Simulation summary

Task: estimate the MS0 result for substitutional tungsten on the vanadium site (W_V) (9-fold site) in magnesium vanadium oxide MgV₄O₁₀ in No. 38 (site fraction 1/12).
Answer: cell spin magnetic moment 7 Bohr magnetons and maximum site-projected spin moment 1.030 Bohr magnetons

Task: estimate the r2SCAN meta-GGA result for a neutral Al-on-As antisite (next to 1 Al, 1 Ga and 2 In) in In2GaAl3As6 in P31m (36-atom cell) (remark: doubtful).
Answer: cell spin magnetic moment 0.250 Bohr magnetons and maximum site-projected spin moment 0.033 Bohr magnetons

Task: estimate the r2SCAN+D4 result for Ba substituting for Rb in RbBeCl3 in C2/m (1 in 6).
Answer: cell spin magnetic moment 1 Bohr magnetons and maximum site-projected spin moment 0.286 Bohr magnetons

Q: What does r2SCAN meta-GGA give for substitutional arsenic on the tellurium site (As_Te) (site 1 of 7) in W₄STe₇ in No. 156 (site fraction 1/28) (remark: doubtful)?
A: The cell spin magnetic moment is 0.337 Bohr magnetons and the maximum site-projected spin moment is 0.057 Bohr magnetons.

Task: estimate the r2SCAN meta-GGA result for substitutional cobalt on the copper site (Co_Cu) in intermetallic SrCuBi in No. 194 (site fraction 1/8) (remark: doubtful: the moment doesn't fit the electron count, so bands are partly filled on this k-mesh).
Answer: cell spin magnetic moment 1.778 Bohr magnetons and maximum site-projected spin moment 1.851 Bohr magnetons

Task: estimate the r2SCAN+D3(BJ)-ATM result for substitutional vanadium on the titanium site (5-fold site) in Ti₃SiO₈ in No. 8 (site fraction 1/9).
Answer: cell spin magnetic moment 1 Bohr magnetons

Task: estimate the vdW-DF result for a neutral silver interstitial (Agᵢ) in potassium silver chloride KAgCl₃ in No. 15 (supercell of 30 atoms) (remark: doubtful).
Answer: cell spin magnetic moment 0.005 Bohr magnetons and maximum site-projected spin moment 0.002 Bohr magnetons

Q: What does HSE06 hybrid DFT give for substitutional aluminum on the zinc site (Al_Zn) (next to 4 Te) in Zn₃STe₂ in No. 21 (site fraction 1/12) (remark: doubtful)?
A: The cell spin magnetic moment is 0.039 Bohr magnetons and the maximum site-projected spin moment is 0.002 Bohr magnetons.

Task: estimate the AM05 result for neutral calcium on the tungsten site (Ca_W) in strontium calcium tungsten nitride Sr₂CaWN₄ in No. 31 (supercell of 32 atoms).
Answer: cell spin magnetic moment 3.998 Bohr magnetons and maximum site-projected spin moment 0.857 Bohr magnetons

Q: What does r2SCAN+D3(BJ) give for Ni substituting for Li in LiH3NI in P21 (1 in 12)?
A: The cell spin magnetic moment is 1 Bohr magnetons and the maximum site-projected spin moment is 0.889 Bohr magnetons.

Task: estimate the r2SCAN meta-GGA result for substitutional nitrogen on the oxygen site (N_O) in Eu₂OI₂ in No. 72 (site fraction 1/6).
Answer: cell spin magnetic moment 83 Bohr magnetons and maximum site-projected spin moment 6.759 Bohr magnetons

Q: What does HSEsol give for neutral molybdenum on the selenium site (Mo_Se) (site 3 of 4) in a sheet of WMo₃Se₄Te₄ (supercell of 72 atoms)?
A: The cell spin magnetic moment is 2 Bohr magnetons and the maximum site-projected spin moment is 2.083 Bohr magnetons.

Q: What does PBEsol+U give for Mo substituting for Zn in stannite Cu2ZnGeS4 in I-42m (1 in 5)?
A: The cell spin magnetic moment is 1.986 Bohr magnetons and the maximum site-projected spin moment is 1.057 Bohr magnetons.

Q: What does AK13 give for Bi substituting for Ca in CaMnF6 in P312 (1 in 6)?
A: The cell spin magnetic moment is 19 Bohr magnetons and the maximum site-projected spin moment is 3.043 Bohr magnetons.

Task: estimate the DFT (PBEsol) result for a neutral La vacancy (site 2 of 2) in NaLa2TaO6 in R3 (30-atom cell).
Answer: cell spin magnetic moment 3 Bohr magnetons and maximum site-projected spin moment 0.356 Bohr magnetons

Q: What does rVV10 give for substitutional iodine on the sulfur site (I_S) (site 2 of 3) in arsenic(V) sulfide in No. 15 (site fraction 1/20) (remark: doubtful: the moment doesn't fit the electron count, so bands are partly filled on this k-mesh)?
A: The cell spin magnetic moment is 0.799 Bohr magnetons and the maximum site-projected spin moment is 0.134 Bohr magnetons.

Q: What does WC give for substitutional barium on the sodium site (Ba_Na) in sodium carbide in No. 71 (site fraction 1/16) (remark: doubtful)?
A: The cell spin magnetic moment is 0.479 Bohr magnetons and the maximum site-projected spin moment is 0.070 Bohr magnetons.

Q: What does r2SCAN meta-GGA give for a neutral V-on-Sr antisite in SrAgVO4 in P21/m (28-atom cell) (remark: doubtful)?
A: The cell spin magnetic moment is 3 Bohr magnetons.

Q: What does r2SCAN+D3(BJ)-ATM give for a neutral vacancy on the oxygen sublattice (v_O) (next to 5 Mg and 1 V) in magnesium vanadium zinc oxide Mg₆VZnO₈ in No. 123 (supercell of 32 atoms)?
A: The cell spin magnetic moment is 6 Bohr magnetons and the maximum site-projected spin moment is 2.355 Bohr magnetons.

Q: What does TASK give for P substituting for Si (site 2 of 5) in Ti2Si5C7 in R3m (20% P) (remark: doubtful: the moment doesn't fit the electron count, so bands are partly filled on this k-mesh)?
A: The cell spin magnetic moment is 0.852 Bohr magnetons and the maximum site-projected spin moment is 0.487 Bohr magnetons.

Q: What does HSE06+D3(BJ) give for substitutional lead on the indium site (Pb_In) (site 3 of 3) in indium gallium selenide In₃GaSe₄ in No. 8 (site fraction 1/12) (remark: doubtful)?
A: The cell spin magnetic moment is 0.000 Bohr magnetons and the maximum site-projected spin moment is 0.000 Bohr magnetons.

Task: estimate the PBEsol+SOC result for substitutional manganese on the tungsten site (Mn_W) in hexagonal tungsten(VI) oxide in No. 191 (dopant: Mn, 16.7%) (remark: doubtful: the moment doesn't fit the electron count, so bands are partly filled on this k-mesh).
Answer: cell spin magnetic moment 2.65 Bohr magnetons, maximum site-projected spin moment 1.826 Bohr magnetons and largest orbital moment magnitude on any atom 0.008 Bohr magnetons

Q: What does r2SCAN meta-GGA give for substitutional hafnium on the indium site (Hf_In) in silver indium telluride in No. 122 (site fraction 1/8)?
A: The cell spin magnetic moment is 0.926 Bohr magnetons and the maximum site-projected spin moment is 0.393 Bohr magnetons.

Task: estimate the r2SCAN+D3(BJ) result for As substituting for S (next to 2 Hf and 1 Sn) in HfSnS4 in C2/m (1 in 24).
Answer: cell spin magnetic moment 1 Bohr magnetons and maximum site-projected spin moment 0.434 Bohr magnetons

Task: estimate the r2SCAN meta-GGA result for substitutional rhodium on the zinc site (Rh_Zn) in zinc blende ZnTe (site fraction 1/16).
Answer: cell spin magnetic moment 3 Bohr magnetons and maximum site-projected spin moment 1.556 Bohr magnetons

Q: What does DFT-LDA give for Mo substituting for Si in stannite Cu2HgSiTe4 in I-42m (1 in 5) (remark: doubtful: the moment doesn't fit the electron count, so bands are partly filled on this k-mesh)?
A: The cell spin magnetic moment is 1.61 Bohr magnetons and the maximum site-projected spin moment is 1.088 Bohr magnetons.

Task: estimate the r2SCAN meta-GGA result for neutral silver on the gallium site (Ag_Ga) in AgGaSe₂O₈ in No. 12 (supercell of 48 atoms).
Answer: cell spin magnetic moment 2 Bohr magnetons and maximum site-projected spin moment 0.624 Bohr magnetons

Task: estimate the r2SCAN+D3(BJ)-ATM result for Se substituting for F in SrCuSF in P4/nmm (1 in 8) (remark: doubtful).
Answer: cell spin magnetic moment 0.926 Bohr magnetons and maximum site-projected spin moment 0.109 Bohr magnetons

Q: What does vdW-DF2 give for substitutional indium on the zinc site (In_Zn) in barium zinc phosphide Ba₃Zn₂P₄ in No. 12 (site fraction 1/8) (remark: doubtful)?
A: The cell spin magnetic moment is 0.162 Bohr magnetons and the maximum site-projected spin moment is 0.005 Bohr magnetons.

Q: What does r2SCAN+D3(BJ)-ATM give for substitutional antimony on the selenium site (Sb_Se) (next to 4 Mg) in Mg₃Zn₄S₅Se₂ in No. 160 (site fraction 1/6)?
A: The cell spin magnetic moment is 1 Bohr magnetons and the maximum site-projected spin moment is 0.348 Bohr magnetons.

Q: What does r2SCAN+rVV10 give for Ag substituting for Zn in ZnC2O4 in P21/c (1 in 4)?
A: The cell spin magnetic moment is 1 Bohr magnetons and the maximum site-projected spin moment is 0.496 Bohr magnetons.

Task: estimate the DFT (PBEsol) result for a neutral vacancy on the gallium sublattice (V_Ga) in calcium gallate in No. 227 (supercell of 28 atoms).
Answer: cell spin magnetic moment 3 Bohr magnetons and maximum site-projected spin moment 0.404 Bohr magnetons